Calculations on Sn2CuO3 (space group #35) with r2SCAN yield a cell volume per atom of 17.2 Å3/atom.
Calculations on Ta2PbSiGe4 (space group #111) (-1% (001) biaxial strain) with PET-MAD-S 1.6 (machine-learned potential) yield a cell volume per atom of 25.8 Å3/atom.